Computed values

Ti$_7$TaC$_4$ (R3m, No. 160), V$_{\mathrm{Ti}}^{0}$ center (site 3 of 3), pure-element reservoirs, 24-atom supercell
functional: r2SCAN
defect formation energy: 4.6 eV

Cs$_2$NaNbOF$_5$ (I4mm, No. 107), V$_{\mathrm{F}}^{0}$ center (next to 1 Na and 1 Nb), pure-element reservoirs, 30-atom supercell
functional: HSE06
remark: doubtful: it includes the strain energy of another functional's geometry
defect formation energy: 6.3 eV

SrGeP2O8 (C2/c), neutral P vacancy, 48-atom cell, from the pure elements
functional: r²SCAN+D3(BJ)
defect formation energy: 12.9 eV

HfTiSi$_2$O$_8$ (C222, No. 21), V$_{\mathrm{Hf}}^{0}$ center, pure-element reservoirs, 48-atom supercell
functional: HSE06
defect formation energy: 16.2 eV

Cr$_4$AuGaC$_2$ (P-6m2, No. 187), V$_{\mathrm{C}}^{0}$ center, pure-element reservoirs, 32-atom supercell
functional: GAM
remark: doubtful: it includes the strain energy of another functional's geometry
defect formation energy: -0.3 eV

Hf$_4$NbC$_2$N$_3$ (C2/m, No. 12), V$_{\mathrm{N}}^{0}$ center (next to 6 Hf), pure-element reservoirs, 30-atom supercell
functional: PET-MAD-S 1.6 (machine-learned potential)
defect formation energy: 3.6 eV

SnSiGe$_2$ (Amm2, No. 38), Ge$_{\mathrm{Sn}}^{0}$ center (next to 4 Ge), pure-element reservoirs, 32-atom supercell
functional: r²SCAN+SOC
remark: doubtful: it includes the strain energy of another functional's geometry
defect formation energy: 0.0 eV

RbNaO (P4/nmm, No. 129), V$_{\mathrm{Na}}^{0}$ center, pure-element reservoirs, 24-atom supercell
functional: PBEsol
defect formation energy: 2.2 eV

La2YLu3O9 (P3m1), neutral Y vacancy, 60-atom cell, from the pure elements
functional: PET-OMat-S (machine-learned potential)
defect formation energy: 11.9 eV

Zr$_2$VSe$_6$, Zr$_{\mathrm{V}}^{0}$ center in a sheet, pure-element reservoirs, 36-atom supercell
functional: r2SCAN
defect formation energy: -2.6 eV

Ge2BiSb3Te8 (Cm), neutral Sb interstitial, 42-atom cell, from the pure elements
functional: r²SCAN+rVV10
defect formation energy: 2.3 eV

Mg$_2$Cd$_4$S$_3$Se$_3$ (P3m1, No. 156), Se$_{\mathrm{i}}^{0}$ center, pure-element reservoirs, 36-atom supercell
functional: HSE06
defect formation energy: 1.6 eV

Rb3KAg2P2 (Pm), neutral K vacancy, 32-atom cell, from the pure elements
functional: r²SCAN+rVV10
defect formation energy: 1.6 eV

Ca9In4N (P-1), neutral In vacancy, 28-atom cell, from the pure elements
functional: PBEsol
defect formation energy: 1.4 eV

Ti$_5$Ga$_2$N$_3$ (R-3m, No. 166), V$_{\mathrm{Ti}}^{0}$ center (site 3 of 3), pure-element reservoirs, 40-atom supercell
functional: r2SCAN
defect formation energy: 3.0 eV

CuBSSe (I2$_1$2$_1$2$_1$, No. 24), S$_{\mathrm{B}}^{0}$ center, pure-element reservoirs, 32-atom supercell
functional: LDA
remark: doubtful: it includes the strain energy of another functional's geometry
defect formation energy: 2.4 eV

Mo2CrIr5 (Amm2), neutral Cr-on-Mo antisite (next to 2 Cr, 8 Ir and 2 Mo), 32-atom cell, from the pure elements
functional: PBEsol
defect formation energy: 0.3 eV

Y$_3$CuO (Cmcm, No. 63), V$_{\mathrm{Cu}}^{0}$ center, pure-element reservoirs, 30-atom supercell
functional: MACE-MPA-0 (machine-learned potential)
defect formation energy: 1.1 eV

Ca$_3$Ir$_2$B (C2/c, No. 15), V$_{\mathrm{B}}^{0}$ center, pure-element reservoirs, 24-atom supercell
functional: r²SCAN+SOC
remark: doubtful: it includes the strain energy of another functional's geometry
defect formation energy: 1.6 eV

InGa$_2$AlP$_4$ (Pmm2, No. 25), P$_{\mathrm{In}}^{0}$ center, pure-element reservoirs, 32-atom supercell
functional: LDA
remark: doubtful: it includes the strain energy of another functional's geometry
defect formation energy: 2.2 eV

PbCdOCl$_2$ (P2$_1$/c, No. 14), V$_{\mathrm{Cl}}^{0}$ center (2-fold site), pure-element reservoirs, 40-atom supercell
functional: LDA
remark: doubtful: it includes the strain energy of another functional's geometry
defect formation energy: 3.6 eV

V$_2$Ir$_3$Zn (P4/mmm, No. 123), Zn$_{\mathrm{V}}^{0}$ center, pure-element reservoirs, 24-atom supercell
functional: PET-OMAD-S (machine-learned potential)
defect formation energy: 0.8 eV

Ti5InGa2 (I4/mcm), neutral Ga vacancy, 32-atom cell, from the pure elements
functional: r²SCAN+D3(BJ)-ATM
defect formation energy: 2.6 eV

TaWRu$_6$ (P4/mmm, No. 123), Ta$_{\mathrm{W}}^{0}$ center, pure-element reservoirs, 32-atom supercell
functional: r²SCAN+SOC
defect formation energy: -0.8 eV

AuAsTe (Pca2$_1$, No. 29), Au$_{\mathrm{As}}^{0}$ center, pure-element reservoirs, 24-atom supercell
functional: r²SCAN+D3(BJ)
defect formation energy: 1.3 eV

Sr$_5$Pb$_3$F (Fmmm, No. 69), F$_{\mathrm{i}}^{0}$ center, pure-element reservoirs, 36-atom supercell
functional: N12
remark: doubtful: it includes the strain energy of another functional's geometry
defect formation energy: -4.6 eV

Mn$_3$GaVSe$_8$ (R3m, No. 160), Ga$_{\mathrm{Se}}^{0}$ center (next to 3 Mn), pure-element reservoirs, 26-atom supercell
functional: PBEsol
remark: doubtful
defect formation energy: 1.8 eV

Sc$_4$Ru$_3$Pd (P4/mmm, No. 123), V$_{\mathrm{Ru}}^{0}$ center (site 3 of 3), pure-element reservoirs, 32-atom supercell
functional: PBEsol
defect formation energy: 1.4 eV

CdHgZnS$_3$ (P3m1, No. 156), F$_{\mathrm{i}}^{0}$ center, pure-element reservoirs, 24-atom supercell
functional: SevenNet-0 (machine-learned potential)
defect formation energy: -1.7 eV

SrLaPSe (R3m, No. 160), Se$_{\mathrm{P}}^{0}$ center, pure-element reservoirs, 28-atom supercell
functional: WC
remark: doubtful: it includes the strain energy of another functional's geometry
defect formation energy: -1.5 eV

Sr$_2$Zn$_5$Sn$_3$ (P4mm, No. 99), V$_{\mathrm{Sr}}^{0}$ center (next to 4 Sn and 12 Zn), pure-element reservoirs, 30-atom supercell
functional: PBEsol
defect formation energy: 3.1 eV

Ba$_2$YAg$_3$Bi$_4$ (P-4m2, No. 115), H$_{\mathrm{i}}^{0}$ center, pure-element reservoirs, 30-atom supercell
functional: HSE06
remark: doubtful: it includes the strain energy of another functional's geometry
defect formation energy: -0.5 eV